Computed values

Q: What does HSEsol give for the Ca-Co-Ag compound Ca2Co3Ag (space group #166)?
A: The density of states N(E) averaged over approximately E_F ± 0.2 eV is 0.221 states/eV per atom, the spin polarization around the Fermi energy is 29.93 % and the largest on-site spin moment is 1.909 μ_B.

Q: What does GGA-PBEsol give for Mg4Zn4S7Se (space group P3m1) (+1.5% biaxial strain in the (10-10) plane)?
A: The volume per atom is 21.6 Å³/atom.

Task: estimate the r²SCAN result for Ag2HgSiSeTe3 (space group P1).
Answer: effective mass of electrons 0.21 m0

Task: estimate the rVV10 result for C2H6Hg (space group #14) (at 2 GPa).
Answer: effective mass of electrons 0.77 m0

Q: What does r2SCAN+D3(BJ) give for PNO2F6 (space group #12) (at 1 GPa) (remark: doubtful)?
A: The hole effective mass (harmonic mean over directions) is 7.882 m0.

Task: estimate the MS-B86bl result for the Co-Cu-Ag compound Co3CuAg4 (space group #156) (remark: doubtful: it includes the strain energy of another functional's geometry).
Answer: formation energy from the elements 0.23 eV per atom

Q: What does r²SCAN give for AgAlGeO4 (space group #82) ((001) in-plane biaxial strain of -1.2%)?
A: The hole effective mass (harmonic mean over directions) is 3.495 m0, the strain energy is 1.279 meV atom⁻¹ and the average in-plane stress (tensile positive) is -1.043 GPa.

Q: What does r²SCAN give for the Cu-Pt-Ni compound Cu5PtNi2 (space group #139)?
A: The second-order elastic constant C33 is 228.8 GPa, the second-order elastic constant C44 is 106.4 GPa, the Poisson's ratio ν_H in the Hill approximation is 0.348, the v_L (polycrystal) is 4.994 km/s, the transverse sound velocity v_t of the polycrystalline aggregate is 2.408 km/s and the Debye temperature derived from elastic moduli is 355.1 K.